Simulation summary

Crystal  Symmetry  System  Functional  Remark  Result
Cd6S5Se  Pmmm  As at the S position (As_{S}) (site 3 of 3), 1 in 20  SG4  doubtful: it includes the strain energy of another functional's geometry  energy of substitution 1.98 eV
Nb3NiSe6  P6322  Ga at the Ni position (Ga_{Ni}), 1 in 4  PBEsol+DMFT  not the ground state  largest long-lived d-shell local moment in the paramagnetic state 0.589 Bohr magnetons; maximum instantaneous local moment of a d shell 1.714 Bohr magnetons
(11-20) ScPo surface  P63/mmc  8.0 Å film  BEEF-vdW  -  electron work function 3.72 eV
(001) Fe2Pd7 surface  Fmmm  11.6 Å film  HSEsol  -  calculated energy band gap 0.00 eV
Zn3Al  I4/mmm  Ge at the Al position (Ge_{Al}), 1 in 8  r²SCAN  -  energy of substitution 0.52 eV
TiIrPt  P63/mmc  -  GGA-PBEsol  -  calculated energy band gap 0.00 eV
VCu2  -  (101) thin film, about 10 Å thick ({331} on the underlying cubic axes)  LDA  -  electron work function 4.83 eV
La5Pt2  C2/c  -  r²SCAN  -  calculated energy band gap 0.00 eV